Calculated properties

Crystal; Space group; Theory; Remark; Lattice thermal conductivity anisotropy κ_max/κ_min at 600 K (r2SCAN+U, BTE); Minimum over directions of the lattice thermal conductivity κl at 600 K from Boltzmann transport using r2SCAN with a Hubbard U correction [W/(m·K)]; Average lattice thermal conductivity at 600 K (r2SCAN+U) [W/(m·K)]
MgVO3; Cmcm, no. 63; Boltzmann equation in r2SCAN+U; without scattering by spins; 1.47; 4.46; 5.64